Simulation summary

We ran TASK on substitutional nitrogen (N_O) with additional fluorine near the a-Al$_{2}$O$_{3}$/a-InGaZnO$_{4}$ heterointerface (distance from interface 1 into the amorphous InGaZnO$_{4}$: 2.5 Å) (remark: one site in one model; the glass itself may hold the carrier; includes a wider rearrangement of the stack; an unsure charge correction; the same calculation in HSE06 missed its lab check) and found that its +1/-2 trap level above the valence band edge of amorphous InGaZnO$_{4}$ is 0.73 eV.
When H-decorated O vacancy near the interface of amorphous SiO$_{2}$ on amorphous InGaZnO$_{4}$ (interface model 2) (distance from interface 2 into the amorphous SiO$_{2}$: 0.5 Å) is calculated with HISS (remark: one site in one model; the passivant doesn't stay bonded at the defect; its depth differs with its charge; the same calculation in HSE06 missed its lab check), the +3/+1 trap level above the valence band edge of amorphous InGaZnO$_{4}$ is 2.71 eV.
When interstitial O near the a-HfO$_{2}$/a-InGaZnO$_{4}$ interface (inside the amorphous HfO$_{2}$ film, 3.9 Å off interface 1, +2 state bonded to 3 hafnium and 1 oxygen, -2 state bonded to 3 hafnium) is calculated with TASK (remark: one site in one model; a metastable level in HSE06; the glass itself may hold the carrier; includes a wider rearrangement of the stack; the defect moves or rebonds away from this site; not converged with the cell's size; its depth differs with its charge; the same calculation in HSE06 missed its lab check), the 0/-2 trap level above the valence band edge of amorphous InGaZnO$_{4}$ is 1.51 eV.